Calculated properties

We ran r²SCAN+rVV10 and r²SCAN on trigonal CaBr2·6H2O in P321 and found that its largest longitudinal component of the piezoelectric stress tensor in any direction is 0.01 C/m2, its largest longitudinal piezoelectric modulus d is 0.5 pC/N, its maximum shear piezoelectric coefficient d is 3.0 pC/N, its magnitude of the hydrostatic piezoelectric coefficient dh is 0.0 pC/N, its largest longitudinal piezoelectric voltage constant is 9.9 mV m/N and its largest squared thickness coupling factor is 0.0 %.